{"formula": "gaseous [CoBr2]2", "xc": "r2SCAN-D4//PBE0-D3(BJ)", "remark": "a ground state's spin is unsure", "energy of the septet relative to the singlet [kJ/mol]": 5.3}